Simulation summary

Within r2SCAN+U, MgSc2O4 (magnesium scandium oxide) [No. 91] is found to have an energy of formation of -3.6 eV/atom.
Sr3Cu2Se4 [C2/m] (no spin) was studied in r²SCAN, where its energy of formation equals -1.6 eV/atom.
Within r2SCAN+rVV10, Mn2RhTe6 [P-31m] is found to have an energy of formation of -0.4 eV/atom.
lithium molybdenum selenide [No. 147] was studied in r2SCAN+rVV10, where its energy of formation equals -0.7 eV/atom.
LiIn4GeBi3 [No. 215] was studied in r2SCAN+rVV10, where its energy of formation equals -0.1 eV/atom.
Fe3Zn [Fm-3m] was studied in r²SCAN, where its energy of formation equals 0.0 eV/atom.
Within r²SCAN, Ga5RuO4 (gallium ruthenium oxide) [No. 12] is found to have an energy of formation of -1.5 eV/atom.
Within r²SCAN, NaLi3Hg2O4 [Pm] is found to have an energy of formation of -1.4 eV/atom.